Calculated properties

elemental tantalum [Im3̄m, cubic], vacancy-assisted iron migration, Ta-site substitutional–vacancy pair, vacancy also on the Ta site; RPBE on r2SCAN geometries; magnetic moment of Fe at the transition state: 2.13 μ_B
pentatitanium trisilicide [P6₃/mcm, hexagonal], iron hopping between interstitial positions; r2SCAN meta-GGA; magnetic moment of Fe in the lowest-energy state: 0 μ_B; ΔV_rel (ground state): 9.5 Å3; nearest iron-titanium separation in the lowest-energy state: 2.06 Å; nearest iron-silicon separation in the lowest-energy state: 2.67 Å